r²SCAN+rVV10 run on I41/amd Sn(101) on P63/mmc Zr(10-11), fit 3 finished: work of separation = 3.10 J m⁻², shortest distance across the interface = 2.98 angstrom, contact potential difference = 0.275 eV